First-principles data

| crystal | symmetry | functional | result |
|---|---|---|---|
| Ni2Ge deposited on GaAs(110) | - | DFT (r2SCAN) | interfacial energy 1.03 J/m2 |
| KCl(110) on KLaO2(10-14), fit 2 | - | r2SCAN+rVV10 | work of separation per unit area 0.371 J/m2; shortest distance across the interface 2.77 angstrom; interface dipole (ID) 0.562 eV |
| RbC9 | C2/m | DFT (r2SCAN) | computed energy band gap 0.00 eV |
| BAs(111)A with a WSe2(0001) overlayer, fit 2 | - | r2SCAN+rVV10 with HSE06 band edges | valence band offset of WSe2 with respect to BAs -0.647 eV; conduction band offset of WSe2 with respect to BAs -0.985 eV |